interstitial O atom in the vicinity of the a-La2O3/a-SiO2 interface, 4.8 Å into the amorphous SiO2 from interface 2, bonded to 1 O + 1 Si at charge 0, bonded to 2 Si at charge -2 / r2SCAN (remark: one site in one model; shallow levels aren't counted; includes a wider rearrangement of the stack; the defect moves or rebonds away from this site; its depth differs with its charge) / charge state stable throughout the band gap of amorphous La2O3 -2 e